| compound | symmetry | theory | remark | harmonic mean of the directional hole effective masses [m0] |
|---|---|---|---|---|
| Sn<sub>2</sub>SSe | P2<sub>1</sub>/m | DFT-LDA | doubtful | 0.427 |